First-principles data

Task: estimate the DFT (PBE) result for trigonal Cu₂GaAlO₄ (P3̄m1) (lattice fixed to that of Cu₂InAlO₄).
Answer: bulk modulus 93 GPa

Q: What does SevenNet-l3i5 (machine-learned potential) give for NbMoCN (P3m1) (P3m1 order with 62% unlike pairs)?
A: The bulk modulus is 299 GPa.